[TPSS] NaAgCdSe2 in P3m1, trigonal: formation energy from the elements = -0.60 eV/atom
[LDA] Ni3GeTe2, two-dimensional (2D) nanosheet, bilayer, one layer rotated by 180°, Te directly above Ge: work function φ = 4.51 eV
[HSE06] Ir3PtCo2 in P3m1, trigonal: theoretical band gap = 0.00 eV
[r2SCAN+D3(BJ)] Nb2Pd3Pt3 in Pmmn, orthorhombic, superlattice with a 2 + 2 repeat: formation energy from the elements = -0.60 eV/atom
[PBEsol] Sn2Ge2SeSTe2 in Pc, monoclinic, superlattice with a 2 + 2 repeat: mean atomic volume = 25.7 Å³/atom
[revTPSS] Mg2GeSiN4 in I-4, tetragonal: electron effective mass m* = 0.66 m0
[PET-OMat-S (machine-learned potential)] Mn4BC in P4/mcc, tetragonal, superlattice with a 1 + 1 repeat: mean atomic volume = 8.7 Å³/atom
[PBEsol] LaYN2 in P4/mmm, tetragonal, superlattice with a 1 + 1 repeat: mean atomic volume = 16.3 Å³/atom
[r²SCAN] TiNbIr2SiGe in P-6m2, hexagonal, superlattice with a 2 + 2 repeat: density = 11.64 g/cm³, ⟨d_NN⟩ = 2.573 angstrom, a = 4.240 angstrom, c = 11.47 angstrom, average distance d_avg from Ti to the 14 nearest atoms = 2.834 angstrom, average distance d_avg from Nb to the 14 nearest atoms = 2.849 angstrom
[HSE06] Zn2C in Fm-3m, cubic: mean atomic volume = 11.6 Å³/atom
[LDA] InGaP2 in P3m1, trigonal, superlattice with a 2 + 2 repeat: theoretical band gap = 0.55 eV [measured: Ga0.5In0.5P (alloy, F-43m): band gap 1.85 eV (direct)]
[PET-MAD-S 1.6 (machine-learned potential)] Cu2InAlS2TeSe in P1, triclinic, superlattice with a 2 + 2 repeat: mean atomic volume = 22.6 Å³/atom
[MACE-MPA-0 (machine-learned potential)] CrFe2Ru in I-4m2, tetragonal: formation energy from the elements = 0.10 eV/atom
[RPA@PBEsol] MnAsTe2 in R-3m, 1 + 1 superlattice (remark: doubtful: it includes the strain energy of another functional's geometry): formation energy from the elements = 0.01 eV/atom
[optPBE-vdW] AlSbGa2Se4Te2 in R3m, rhombohedral, superlattice with a 2 + 2 repeat (remark: doubtful: it includes the strain energy of another functional's geometry): formation energy from the elements = -0.38 eV/atom
[SOGGA] AlGa in Amm2, orthorhombic, superlattice with a 1 + 1 repeat: theoretical band gap = 0.00 eV